Calculations on wurtzite ZnO with Mg on 33.3% of the cation sites ((0001) film at -3% biaxial strain, one quasi-random Zn32Mg16O48 cell) with r²SCAN (remark: not checked against measurements) yield a longitudinal acoustic velocity along c (open circuit) of 7.53 km s⁻¹.
Calculations on Zn-Zr co-doped wurtzite AlN with 8.33% Zn and 8.33% Zr on the cation sites (film orientation (0001), +3% biaxial strain, Al40Zn4Zr4N48 simulation cell, one quasi-random structure) with r2SCAN+rVV10 (remark: not checked against measurements) yield a longitudinal acoustic velocity along c (open circuit) of 9.01 km s⁻¹.
Calculations on hexagonal wurtzite Al0.75Sc0.25N with 4.17% anion-site P doping (cell and ions relaxed to zero stress, single Al36Sc12P2N46 SQS cell) with PBEsol yield a longitudinal acoustic velocity along c (open circuit) of 9.14 km s⁻¹.
With r2SCAN+rVV10, we obtain for B-substituted wurtzite GaN (4.17% cation-site substitution) (film orientation (0001), -1% biaxial strain, Ga46B2N48 simulation cell, one quasi-random structure) (remark: not checked against measurements) a longitudinal acoustic velocity along c (open circuit) of 8.41 km s⁻¹.
Calculations on Ca-Zr co-doped wurtzite AlN with 16.7% Ca and 16.7% Zr on the cation sites (film orientation (0001), +3% biaxial strain, Al32Ca8Zr8N48 simulation cell, one quasi-random structure) with r²SCAN (remark: not checked against measurements) yield a longitudinal acoustic velocity along c (open circuit) of 7.85 km s⁻¹.
With HSE06, we obtain for wurtzite GaN with oxygen substituted on 6.25% of anion sites and a compensating cation-vacancy concentration of 2.08% of cation sites (fully relaxed Ga47N45O3 supercell) (remark: not checked against measurements) a longitudinal acoustic velocity along c (open circuit) of 7.99 km s⁻¹.
Calculations on wurtzite AlN with In on 33.3% of the cation sites ((0001) film at -2% biaxial strain, one quasi-random Al32In16N48 cell) with LDA (remark: not checked against measurements) yield a longitudinal acoustic velocity along c (open circuit) of 8.71 km s⁻¹.
Calculations on Li-P co-doped wurtzite AlN with 4.17% Li and 4.17% P on the cation sites (cell and ions relaxed to zero stress, single Al44Li2P2N48 SQS cell) with LDA yield a longitudinal acoustic velocity along c (open circuit) of 10.73 km s⁻¹.
Calculations on Y-substituted wurtzite GaN (8.33% cation-site substitution) (film orientation (0001), +2% biaxial strain, Ga44Y4N48 simulation cell, one quasi-random structure) with r2SCAN+rVV10 (remark: not checked against measurements) yield a longitudinal acoustic velocity along c (open circuit) of 7.41 km s⁻¹.
Calculations on wurtzite AlN with La on 8.33% of the cation sites ((0001) film at +1% biaxial strain, one quasi-random Al44La4N48 cell) with r²SCAN (remark: not checked against measurements) yield a longitudinal acoustic velocity along c (open circuit) of 9.62 km s⁻¹.
With r²SCAN, we obtain for In-substituted wurtzite Al0.83Sc0.17N (4.17% cation-site substitution) (cell and ions relaxed to zero stress, single Al38Sc8In2N48 SQS cell) a longitudinal acoustic velocity along c (open circuit) of 9.57 km s⁻¹.
Calculations on B-substituted wurtzite GaN (16.7% cation-site substitution) (film orientation (0001), 0% biaxial strain, Ga40B8N48 simulation cell, one quasi-random structure) with LDA (remark: not checked against measurements) yield a longitudinal acoustic velocity along c (open circuit) of 7.20 km s⁻¹.